Simulation summary

Within rVV10, GaIn3Se3S (space group R3m) ([1-100]–[0001] shear strain: +4.5%) (remark: without LO-TO splitting) is found to have a highest zone-center phonon of 255 cm⁻¹.
Within LDA, ordered Sn0.5Ge0.5 (space group C2/m) (at 2 GPa) (remark: without LO-TO splitting) is found to have a highest zone-center phonon of 278 cm⁻¹.
Within PBEsol, Cd2Sn2S3Se (space group Cm) (remark: without LO-TO splitting) is found to have a highest zone-center phonon of 226 cm⁻¹.
Within LDA, PbSi2Ge3 (space group P3m1) (remark: without LO-TO splitting) is found to have a highest zone-center phonon of 385 cm⁻¹.